| compound | space group | case | functional | result |
|---|---|---|---|---|
| MoVAlO6 | P42nm | calculated at 300 K | r²SCAN+U | a-axis lattice thermal conductivity of a single 100 nm grain 5.2 W/mK; single-grain lattice thermal conductivity κ_l (b axis, 100 nm grain) 5.2 W/mK; lattice contribution to the thermal conductivity along c within one grain of size 100 nm 4.7 W/mK |
| AlScZn3O6 | R3m | calculated at 600 K | r2SCAN | phonon frequency at which cumulative κ_lat reaches 50% of the total 85 1/cm; phonon frequency at which cumulative κ_lat reaches 90% of the total 285 1/cm |
| BaGe4O9 (barium tetragermanate) | P321 | - | r2SCAN | Fröhlich polaron constant α of conduction electrons 2.34; stabilisation energy of the electron polaron 122 meV; electron-polaron mass m_pol 0.61 m_e; mean polar LO phonon energy 51 meV |
| InCl (indium monochloride) | Cmcm | - | HSE06 + SOC | intrinsic a-axis thermopower at 900 K -14 μV K⁻¹; undoped b-axis Seebeck coefficient at 900 K -807 μV K⁻¹; c-axis Seebeck coefficient α_c (undoped, T = 900 K) 132 μV K⁻¹ |